Calculated properties

the reaction cyclo[C(CH2CH3)CH2CH2CHCH]* → EtCpH* + H* on Rh(111) (EtCpH: 1-ethylcyclopentadiene) was studied in r²SCAN+rVV10//rev-vdW-DF2 (remark: not checked against measurements; the slab's lower magnetic state isn't used), where its surface reaction energy ΔE, each adsorbate in its own cell equals -0.45 eV. Within LAK ΔSCF on r²SCAN geometries, an In atom (with a share of the trapped electrons; neighbours O at 2.05, 2.10, 2.16 and 2.28 Å; nearest metal In at 2.77 Å; 5.5 Å from the defect) at interstitial H (charge -1; as a hydroxyl; nearest metals In at 2.5 Å, In at 2.6 Å, In at 2.8 Å, In at 2.8 Å and Zn at 3.4 Å) in amorphous In-Ga-Zn oxide (In:Ga:Zn = 10:1:1) (remark: not checked against measurements; a learned potential made the glass; it may ionize in a larger cell; metals trap two of the electrons, and in HSE06 such forms are almost never as stable as charge +1; without the cell's charged background, about 0.2 eV higher per unit of positive charge) is found to have an In 3d core-level binding energy shift relative to the In average in the defect-free film of -1.01 eV. A surface Ni atom (bonded to 6 Al and 4 Ni, and to Hf of the adsorbate; 0.1 Å below the adsorbate-free surface's top heavy atom) beside intact adsorbed Hf(NMe2)4 on bare NiAl(110) (coverage 1.08 per nm²) was studied in r²SCAN+rVV10, where its shortest Ni–Al bond length equals 2.42 Å, its longest Ni-Al bond distance equals 2.52 Å, its d_min(Ni–Ni) equals 2.80 Å, its Ni-Ni bond length (max) equals 2.84 Å and its r(Ni_surf–Hf_ads) equals 2.68 Å. Within B2GP-PLYP-D3(BJ)//ωB97X-D3(BJ), the gas-phase reaction e + CH3CHF → CH3CH⁺ + F + 2e with rearrangement of the fragment ion (parent molecule: 1-fluoroethyl radical) (remark: not checked against measurements) is found to have a reaction threshold energy from thermochemistry at 0 K of 12.42 eV. A nitrogen-for-arsenic substitution in InAs (charge state 0, 1×10²⁰ defects per cm³) was studied in PBEsol (partly with r²SCAN force constants) + T-matrix and Boltzmann transport (remark: the same calculation in r2SCAN missed its lab check; the host's gap nearly or wholly closes in this functional), where its mode-averaged phonon-defect scattering rate at ν = 0.5 THz equals 0.037 ns⁻¹, its mode-averaged phonon-defect scattering rate at ν = 1 THz equals 1.9 ns⁻¹, its mode-averaged phonon-defect scattering rate at ν = 1.5 THz equals 45 ns⁻¹ and its mode-averaged phonon-defect scattering rate at ν = 2 THz equals 67 ns⁻¹. amorphous indium zinc oxide (In:Zn = 1:3 in atomic ratio) with interstitial hydrogen (independent structural model 4 with 153 atoms) was studied in r²SCAN + transition-state theory (remark: a learned potential made the glass; the activation energy is too high, to judge by measurements), where its E_a from an Arrhenius fit of the defect diffusivity over 100–400 °C, charge state +1 equals 0.99 eV and its log10 of the frequency factor D_0 for diffusion in cm²/s, charge +1, 100–400 °C equals -1.1. Within HSE06 on r²SCAN+rVV10 geometries, vacancy-compensated antipolar Pbca-ZrO2 (3.12 cation% Al, 3.12 cation% Y, 1.56% of O sites vacant) (no applied stress, one SQS realization with cell contents Zr30AlYO63) (remark: not checked against measurements) is found to have a relative energy (polar Pca2_1 phase = 0) of -2.0 meV per formula unit. Within r²SCAN+rVV10, an inhibitor layer of trimethylamine (bound by NMe3 → C3H8N* + ½ H2) on pristine TiN(100) (supercell area 1.78 nm², surface density 0.6 molecules per nm²) (remark: its electronic state is in doubt; this layer may not form) is found to have an average C-Ti bond length to the surface of 2.22 Å, an average N-Ti bond length to the surface of 2.34 Å, a mean q_B of the largest adsorbed fragment of each molecule of -0.54 e and a difference in cell dipole moment, inhibited minus uninhibited surface (positive if its positive end points outward) of 0.05 e Å. Within r²SCAN+rVV10, non-defect Al-O bond near the interface of a-Al2O3 covered by a-HfO2 (0.3 Å into the amorphous Al2O3 from interface 2, total charge 0, reaction: among the atoms of Al-O + H2, a step that breaks H-H and forms Hf-H, Hf-H and O-H) (remark: one path at one site in one model; a more direct path may be much lower; not checked against measurements) is found to have an activation barrier in the forward direction of 1.44 eV and a reverse barrier of 0.45 eV. Interstitial H next to interstitial H in h-BN in P63/mmc (at the measured lattice, charge -1, spin 1/2, about C2h symmetry, nucleus: B with 1 H at 1.41 Å and 3 N at 1.49 to 1.50 Å, 1.41 Å from the atom with the most spin, mean of 2 alike) was studied in PBEsol on HSE06 geometries (remark: this charge is never the stable one), where its a_iso(¹¹B) equals 43.3 MHz, its b(¹¹B) (A∥ = a + 2b) equals 15.2 MHz, its ¹¹B quadrupolar coupling constant C_Q equals 1.30 MHz and its spin-up minus spin-down electron count in the atom's Voronoi cell equals 0.111 electrons. Within RPBE//rev-vdW-DF2, SiH2Cl2 adsorbed on the Si-terminated CoSi2(111) surface (remark: the same calculation in rev-vdW-DF2 missed its lab check) is found to have an adsorption energy E_ads (negative = bound) of 0.18 eV and a formation energy w.r.t. HCl(g) + SiH4(g) + H2(g) of -1.24 eV. Within LDA, rock-salt MgO with 2 Ba for Mg in 16 formula units (one quasi-random cell, stress-free, space group Fmm2, pseudocubic axes a ≤ b ≤ c) (remark: the same calculation in PBEsol on the r2SCAN+rVV10 structure missed its lab check; the rock-salt cell is partly reconstructed) is found to have an electronic contribution to the permittivity along a of 3.49, a relative permittivity at optical frequencies for E ∥ b of 3.57 and a c-axis electronic dielectric constant of 3.57.